{"compound": "Cl8 Co2 Pb1 Rb1", "space_group": "R-3", "method": "r²SCAN+U+rVV10", "first-neighbor distance r(Co–Cl) [Å]": 2.20, "first-neighbor distance r(Pb–Cl) [Å]": 2.79, "first-neighbor distance r(Rb–Cl) [Å]": 3.54}
{"compound": "double perovskite Ba2MgTeO6", "method": "r2SCAN", "first-neighbor distance r(Te–O) [Å]": 1.94, "first-neighbor distance r(Mg–O) [Å]": 2.13, "first-neighbor distance r(Ba–O) [Å]": 2.88}
{"compound": "Al2 P1 Y4", "space_group": "C2/m", "method": "r2SCAN", "shortest Al–Al bond length [Å]": 2.69, "first-neighbor distance r(Y–P) [Å]": 2.75}
{"compound": "C8H19N3O2SSn2", "space_group": "P-1", "method": "r²SCAN+rVV10", "first-neighbor distance r(H–C) [Å]": 1.08, "first-neighbor distance r(N–C) [Å]": 1.31, "first-neighbor distance r(C–O) [Å]": 1.41, "first-neighbor distance r(C–S) [Å]": 1.69, "first-neighbor distance r(Sn–O) [Å]": 2.03}
{"compound": "Au1 Ga1 Ti1", "space_group": "Cmcm", "method": "r2SCAN", "shortest Ga–Ga bond length [Å]": 2.63, "first-neighbor distance r(Au–Ga) [Å]": 2.68, "first-neighbor distance r(Ti–Au) [Å]": 2.77}
{"compound": "Ni2 P1 Rh1", "space_group": "Cmcm", "method": "r2SCAN", "first-neighbor distance r(Ni–P) [Å]": 2.24, "first-neighbor distance r(Rh–P) [Å]": 2.36}
{"compound": "Ca2 Ge4 Ir1 Pt3", "space_group": "P-4m2", "method": "r2SCAN", "first-neighbor distance r(Pt–Ge) [Å]": 2.46, "first-neighbor distance r(Ir–Ge) [Å]": 2.51, "first-neighbor distance r(Ca–Pt) [Å]": 3.19}
{"compound": "Al1 Ge2 Pd7", "space_group": "I4/mmm", "method": "r2SCAN", "first-neighbor distance r(Pd–Ge) [Å]": 2.48, "first-neighbor distance r(Pd–Al) [Å]": 2.74, "shortest Pd–Pd bond length [Å]": 2.74}
{"compound": "Ca2 Ge3 Mn1 Rh4", "space_group": "P-4m2", "method": "r2SCAN", "first-neighbor distance r(Rh–Ge) [Å]": 2.45, "first-neighbor distance r(Mn–Rh) [Å]": 2.49, "first-neighbor distance r(Ca–Rh) [Å]": 3.19}
{"compound": "Am1 Mn1 O1 Te2", "space_group": "C2/m", "method": "r2SCAN", "first-neighbor distance r(Mn–O) [Å]": 2.01, "first-neighbor distance r(Am–O) [Å]": 2.37, "first-neighbor distance r(Mn–Te) [Å]": 2.71}
{"compound": "Ga3 Ni2 Y1", "space_group": "Cmcm", "method": "r2SCAN", "first-neighbor distance r(Ni–Ga) [Å]": 2.35, "first-neighbor distance r(Y–Ga) [Å]": 3.03}
{"compound": "Na3Tl3CaBr8", "space_group": "R-3m", "method": "r²SCAN+rVV10", "first-neighbor distance r(Ca–Br) [Å]": 2.90, "first-neighbor distance r(Na–Br) [Å]": 2.96, "first-neighbor distance r(Tl–Br) [Å]": 3.29}
{"compound": "Ag1 Ca2 Cu3 Ga4", "space_group": "P-4m2", "method": "r2SCAN", "first-neighbor distance r(Cu–Ga) [Å]": 2.42, "first-neighbor distance r(Ag–Ga) [Å]": 2.56, "first-neighbor distance r(Ca–Cu) [Å]": 3.15}
{"compound": "F5 K1 Na1 Tl1", "space_group": "C2/c", "method": "r2SCAN", "first-neighbor distance r(Tl–F) [Å]": 2.15, "first-neighbor distance r(Na–F) [Å]": 2.16, "first-neighbor distance r(K–F) [Å]": 2.66}
{"compound": "Br2 S2 U1", "space_group": "C2/m", "method": "r²SCAN+rVV10", "shortest S–S bond length [Å]": 2.06, "first-neighbor distance r(U–S) [Å]": 2.77, "first-neighbor distance r(U–Br) [Å]": 2.86}
{"compound": "Li1 Pa1 S2 Se1", "space_group": "P2_1/m", "method": "r2SCAN", "first-neighbor distance r(Li–S) [Å]": 2.39, "first-neighbor distance r(Li–Se) [Å]": 2.60, "first-neighbor distance r(Pa–S) [Å]": 2.68}